First-principles data

initially bare Si(111), with adatoms and rest atoms (2×2), after adsorbing 1.3 I per nm², 1.53 nm² cell by r2SCAN+rVV10 (remark: a rebuilt layer, which a real surface needn't reach; from a provisional projection) → mean ICOHP of the intact back bonds to Si before the modification (surface Si bonded to 1 I of the added atoms) -5.26 eV, mean ICOHP of the intact back bonds to Si after the modification (surface Si bonded to 1 I of the added atoms) -5.40 eV